{"compound": "orthorhombic AlTaO4 (010) covered by hexagonal Co (0001)", "method": "r2SCAN+rVV10 with HSE06 band edges", "remark": "this method failed a lab check: a barrier's change between two metals on one substrate", "Schottky barrier Φn [eV]": 1.27, "Schottky barrier Φp [eV]": 3.71}
{"compound": "ZrPd3 on Ge(110)", "method": "r2SCAN meta-GGA", "interface energy [J m-2]": 0.85}
{"compound": "rhombohedral ZnPdF6 (0001)/cubic Si (111)", "method": "r2SCAN+rVV10 with HSE06 band edges", "barrier height for holes going from ZnPdF6 to Si [eV]": -2.59, "barrier height for electrons going from Si to ZnPdF6 [eV]": 0.20}
{"compound": "cubic SrTiO3 (100)/trigonal CaMg2Sb2 (0001)", "method": "r2SCAN+rVV10 with HSE06 band edges", "barrier height for holes going from SrTiO3 to CaMg2Sb2 [eV]": -3.37, "barrier height for electrons going from CaMg2Sb2 to SrTiO3 [eV]": -1.21}
{"compound": "P4/mmm TiAl(101) on I-42d SiO2(101)", "method": "r2SCAN+rVV10 with HSE06 band edges", "remark": "this method failed a lab check: a barrier's change between two metals on one substrate", "Schottky barrier Φn [eV]": 2.27, "Schottky barrier Φp [eV]": 5.56}
{"compound": "hexagonal TaS2 (0001) on rhombohedral LaCuO2 (01-12)", "method": "r2SCAN+rVV10", "minimum interfacial distance [Å]": 3.00, "potential step due to the interface dipole [eV]": 1.66}
{"compound": "tetragonal CuGaS2 (110)/tetragonal CuAlS2 (110)", "method": "r2SCAN+rVV10", "remark": "this method missed its lab check", "barrier height for electrons going from CuAlS2 to CuGaS2 [eV]": -0.75}
{"compound": "P63/mmc Ru(10-11) on Cm ScAl3N4(010) [wurtzite (11-20)]", "method": "r2SCAN+rVV10 with HSE06 band edges", "remark": "this method failed a lab check: a barrier's change between two metals on one substrate", "Schottky barrier Φn [eV]": 2.47, "Schottky barrier Φp [eV]": 2.57}
{"compound": "LaRh2 on SiGe (001)", "method": "r2SCAN with HSE06 band edges", "remark": "this method failed its lab check", "Schottky barrier Φn [eV]": 0.41, "Schottky barrier Φp [eV]": 0.62}
{"compound": "monoclinic V2O5 (001) covered by rhombohedral PdCoO2 (0001)", "method": "r2SCAN+rVV10 with HSE06 band edges", "remark": "this method failed a lab check: a barrier's change between two metals on one substrate", "Schottky barrier Φn [eV]": 0.34, "Schottky barrier Φp [eV]": 2.50}
{"compound": "Ga on ZnTe (001)", "method": "r2SCAN meta-GGA", "interface energy [J m-2]": 0.45}
{"compound": "InGaP (In fraction 0.375)/AlGaP (Al fraction 0.625) heterojunction, (001) orientation, at the in-plane lattice constant of GaP", "method": "HSE06 + SOC", "barrier height for electrons going from In0.375Ga0.625P to Al0.625Ga0.375P [eV]": -0.259, "barrier height for holes going from In0.375Ga0.625P to Al0.625Ga0.375P [eV]": 0.526, "computed energy gap of In0.375Ga0.625P [eV]": 1.939, "computed energy gap of Al0.625Ga0.375P [eV]": 2.206}
{"compound": "cubic VH2 (111) on cubic BaNbO3 (111)", "method": "r2SCAN+rVV10", "work of separation W_sep [J m-2]": 2.83, "minimum interfacial distance [Å]": 2.08, "contact potential [eV]": 0.47}
{"compound": "AuGa2 on Ge (110)", "method": "r2SCAN meta-GGA", "interface energy [J m-2]": 0.54}
{"compound": "Re2P on c-BN (001)", "method": "r2SCAN with HSE06 band edges", "remark": "this method failed its lab check", "Schottky barrier Φn [eV]": 2.85, "Schottky barrier Φp [eV]": 2.93}
{"compound": "Sr on SiGe (001)", "method": "r2SCAN with HSE06 band edges", "Schottky barrier Φn [eV]": 0.60, "Schottky barrier Φp [eV]": 0.44}